Sn2Ge2S2TeSe (Pm) | LDA (remark: doubtful: it includes the strain energy of another functional's geometry) | energy of mixing from SnGeSSe and SnGeSTe in the Pmn21 structure 4.166 meV/atom